Simulation summary

freestanding (0001)-oriented film of wurtzite ZnO (P63mc, 7 cation layers thick), 2×2 cell, with 2 × (OH⁻ added on the positive face and H⁺ added on the negative face), doped with 1 In for Zn and 1 N for O per 36 Å² cell, dopants in the outermost cation layer at the polarization's positive face / r2SCAN+rVV10 (remark: not checked against measurements) / mean effective coordination number of In 5.0 / mean bond length of In 2.171 Å / mean Bader charge of In 1.82 e / mean number of cations bound to NH2 2 / mean bond length of NH2 2.13 Å / mean Bader charge of NH2 -0.50 e